LiAgH<sub>2</sub>O<sub>2</sub> [Pma2]; SevenNet-0 (machine-learned potential) (remark: doubtful: it relaxed to a cell whose proportions differ from the given one's by over 8%); heat of formation -1.02 eV atom⁻¹
GaAlSb2 [R3m]; PBE+D3 (remark: doubtful: it includes the strain energy of another functional's geometry); heat of formation -0.16 eV atom⁻¹
MgCdZnTe<sub>3</sub> [P3m1]; PET-OMAD-S (machine-learned potential); heat of formation -0.52 eV atom⁻¹
Nd-Sn-Pb compound NdSn₂Pb [P4/mmm]; GGA-PBE; heat of formation -0.49 eV atom⁻¹